Formula, Symmetry, Functional, Remark, Result, lab value
CdGa₉Hg₃Ir₈Pd₃, "Pmm2, orthorhombic", r2SCAN, -, magnetic moment 0.00 μB/atom, -
Sr₂NiO₄ (strontium nickel oxide), "I4/mmm, tetragonal", r2SCAN, -, density 5.57 g/cm³; energy above competing phases 56 meV/atom; cohesive energy 4.99 eV/atom; states at Fermi level 0.63 per eV per atom, -
Chevrel-phase Mo₆S₈Yb, -, r2SCAN, the magnetic order is undecided, largest atomic moment 0.36 μB; magnetisation 0.02 T; size of the spin polarisation at Fermi level 42 %; lead of parallel spins over the best other order 1 meV per magnetic atom, "ordered moment = 1.7 μB (Chevrel phase, for Yb, on Yb3+ ions only, about half of the Yb, Mössbauer spectroscopy)"
Li6LaSb3, R-3m, r2SCAN, -, calculated least direct gap 1.10 eV, -
GeOSe₂Sr (0 0 1), "P2₁2₁2₁, orthorhombic", r²SCAN+rVV10, -, surface energy 0.29 J/m2, -
B₄Mo₄Si (0 0 1), "P4̄m2, tetragonal", r2SCAN, -, adsorption energy of O by r2SCAN -0.30 eV, -
BaNi₂P₄ (barium nickel phosphide), "Immm, orthorhombic", r2SCAN, -, calculated band gap 0.00 eV, -
intermetallic CuInPb₂, "Cmcm, orthorhombic", r2SCAN, -, density 9.82 g/cm³; energy above competing phases 71 meV/atom; cohesive energy 2.94 eV/atom; states at Fermi level 0.42 per eV per atom, -
Ta₃Sb (tantalum antimonide), "P4/nmm, tetragonal", r2SCAN, -, bulk modulus 66 GPa, -
MgPd2Ga, Fm-3m, r2SCAN, -, bulk modulus 135 GPa, -
Be₆PS₁₃TlZn₇, "R3, rhombohedral", r²SCANh, -, calculated band gap with spin-orbit coupling 2.48 eV; density 3.88 g/cm³; energy above competing phases 120 meV/atom, -
Ni5ZnTe2, I4/mmm, r2SCAN, -, calculated band gap 0.00 eV, -